Computed values

formula; system; theory; ΔE_sub [eV]
spinel Mg2GeO4; substitutional Cd on the Ge site, 1 in 8; optPBE-vdW; 6.1